Computed values

PBEsol gives polar orthorhombic (Pca21) ZrO2 with Dy on 18.8% of the cation sites and compensating vacancies on 4.69% of the O sites (stress-free, one quasi-random Zr26Dy6O61 cell, single domain, axis 1 the long one and 3 along the polarization as counted from fluorite) (remark: not checked against measurements; the polar phase is strongly distorted; a more distorted form of the stress-free polar phase is lower) an elastic constant C11 of 300 GPa, an elastic constant C22 of 363 GPa, an elastic constant C33 of 364 GPa, an elastic constant C23 of 128 GPa, an elastic constant C13 of 102 GPa and an elastic constant C12 of 123 GPa.
r2SCAN+rVV10 gives a free-standing (011) slab of antipolar orthorhombic (Pbca) ZrO2 with 3 cation layers (10.1 x 5.3 x 5.1 Å reference cell for hkl, uncovered surfaces) (remark: not checked against measurements; the film left that phase as it relaxed, and what it became depends on the search) a mean Bader charge of the cations in cation layer 1, counted inward from the surface and averaged over the two faces of 2.61 e and a mean Bader charge of the cations in cation layer 2, counted inward from the surface and averaged over the two faces of 2.59 e.
ωB97M-V//ωB97X-D3(BJ) predicts that gas-phase elimination of an atomic iodine anion from ZrI4⁻ to leave ZrI3 (remark: not checked against measurements) has a ΔE_diss(0 K) of 2.59 eV.
PBEsol ΔSCF on HSE06 geometries gives a Hf atom (bonded to 7 O at 2.04 to 2.38 Å; 2.9 Å from the defect's centre; 3.2 Å into the amorphous HfO2 from the interface) at an O vacancy (charge +2; 1.7 Å into the amorphous HfO2 from the interface) in a stack of amorphous HfO2/amorphous Al2O3 heterostructure (remark: atoms' shifts narrowly missed their lab check; one small model of the interface; includes a wider rearrangement of the stack; the frozen core made Hf's shifts 21% too large in test molecules) a Hf 4f BE shift vs. the same atom without the defect of 0.26 eV, a Hf 4f ΔBE, initial-state part (with defect minus without, same atom) of 0.27 eV and a Hf 4f chemical shift due to final-state effects, relative to the same atom in the defect-free system of -0.01 eV.